First-principles data

hydroxylated α-cristobalite SiO2(101) with 4.9 single silanols per nm², etch step (*CH2)(*O)2SiF + H2O(g) → (*O)2SiF(OH) + *CH3 (H2O breaking the Si-C back bond; CH2 in place of one of the site's O neighbours), 1.63 nm² surface cell by r2SCAN+rVV10 → length of the new Si-O bond in the product 1.61 Å, length of the new C-H bond in the product 1.08 Å